{"formula": "trigonal NaCsPH", "sg": "P3m1, trigonal", "case": "3 GPa", "xc": "GW (G0W0@HSE06)", "computed E_g [eV]": 3.14}
{"formula": "rhombohedral Mg2SrTeO6", "sg": "R-3, rhombohedral", "case": "5 GPa", "xc": "DD-RSH-CAM", "computed E_g [eV]": 7.28}
{"formula": "tetragonal Zn2AuMg", "sg": "I4/mmm, tetragonal", "xc": "WC", "computed E_g [eV]": 0.00}
{"formula": "SbNO", "sg": "Cc", "xc": "GW (G0W0@r²SCAN)", "computed E_g [eV]": 3.04}
{"formula": "trigonal V3Ta2CN4", "sg": "P3m1, trigonal", "xc": "PBEsol", "computed E_g [eV]": 0.00}
{"formula": "rhombohedral tetraaluminium tricarbide", "case": "+3% strain along the [11-20] axis, no transverse cell relaxation", "xc": "RS-DDH", "computed E_g [eV]": 1.81, "experimental value": "unstrained Al4C3 (R-3m): band gap = 3.0 eV (approximate value)"}
{"formula": "tetragonal Ge2C3", "sg": "I-4m2, tetragonal", "xc": "PBEsol", "computed E_g [eV]": 0.80}
{"formula": "triclinic Te2O2I7F", "sg": "P1, triclinic", "xc": "DD-r²SCANH", "computed E_g [eV]": 2.21}
{"formula": "rhombohedral AlBAsSb", "sg": "R3m, rhombohedral", "case": "8 GPa", "xc": "r2SCAN", "computed E_g [eV]": 0.00}
{"formula": "orthorhombic HfNbCrN3", "sg": "Imm2, orthorhombic", "xc": "HSE06", "computed E_g [eV]": 0.00}
{"formula": "orthorhombic CdZnLa3", "sg": "Cmcm, orthorhombic", "xc": "HSE06", "computed E_g [eV]": 0.00}
{"formula": "trigonal In2Ir2YMg", "sg": "P-3m1, trigonal", "xc": "mTASK", "computed E_g [eV]": 0.00}
{"formula": "H6O2ICl", "sg": "R3m", "xc": "HSE06+D3", "computed E_g [eV]": 5.66}
{"formula": "tetragonal CuHf2ZrN", "sg": "P4/mmm, tetragonal", "xc": "LDA", "computed E_g [eV]": 0.00}
{"formula": "rhombohedral nickel cyanamide", "sg": "R-3m, rhombohedral", "xc": "PBEsol0", "computed E_g [eV]": 3.65}
{"formula": "orthorhombic barium aluminum oxide", "sg": "Ama2, orthorhombic", "case": "(001) plane strained biaxially by +2%", "xc": "PBEsol", "computed E_g [eV]": 3.90, "experimental value": "unstrained BaAl2O4 (P63): band gap = 5.8 eV (approximate)"}